DFT results

Compound & Symmetry & Case & Functional & Remark & Result \\
\hline
In$_{4}$Al$_{3}$P$_{6}$Bi & Cm & - & LDA & - & volume 23.8 Å³/atom \\
MgZn$_{3}$STe$_{3}$ & R3m & - & PET-MAD-S 1.6 (machine-learned potential) & - & volume 27.1 Å³/atom \\
CdZn2STe2 & I-4m2 & -3% uniaxial strain along [001] & HSE06 & - & calculated smallest direct gap 1.815 eV; energy relative to the unstrained cell 2.844 meV/atom; uniaxial stress, positive in tension -1.056 GPa \\
SrCa$_{5}$O$_{6}$ & C2/m & biaxial ε$_{∥}$ = -1%, (001) plane & LDA & - & calculated smallest direct gap 3.595 eV \\
Mg$_{3}$GeN & Pm-3m & - & r2SCAN & - & density of states within about 0.2 eV of the Fermi level 0.546 states/eV per atom \\
ZrTi$_{2}$Co$_{6}$Ge$_{3}$ & Immm & - & r2SCAN & - & density 8.235 g/cm³; mean distance to the nearest neighbour 2.501 Å; lattice constant a 4.154 Å; lattice constant b 5.899 Å; lattice constant c 12.48 Å; mean distance from Ti to its 8 nearest neighbours 2.522 Å \\
Zn2AlBiO6 & R3 & - & r2SCAN & doubtful & static dielectric constant 17.2 \\
ZnMoN$_{2}$ & P6$_{3}$/mmc & biaxial ε$_{∥}$ = +0.75%, (10-10) plane & LDA & - & volume 9.6 Å³/atom \\
Y$_{2}$RuFeZn & Imm2 & - & r2SCAN & - & formation energy -0.23 eV/atom \\
ordered Hg$_{0.25}$Cd$_{0.75}$S & R3m & - & r2SCAN & - & volume 25.5 Å³/atom \\
Ti$_{3}$Ir$_{2}$AuGa$_{2}$Al & Amm2 & - & SOGGA11 & - & density of states within about 0.2 eV of the Fermi level 0.508 states/eV per atom \\
Ba$_{2}$AuAs & Fm-3m & - & MS0 & - & calculated band gap 0.74 eV \\